Simulation summary

formula	case	method	remark	mean ICOHP for H-O pairs where the added H binds to 1 O [eV]	mean hydrogen–oxygen bond order (ICOBI) for added hydrogen bound to 1 O
HCl/hydroxylated Y₂O₃(111) (bixbyite, 3.1 HCl per nm² adsorbed on a surface with 3.1 bridging OH per nm²)	1.94 nm² surface cell	r2SCAN+rVV10	a rebuilt layer, which a real surface needn't reach; from a provisional projection	-9.26	0.80